[DFT-r2SCAN] VIn3Ga in R-3m: formation energy per atom = 0.0 eV/atom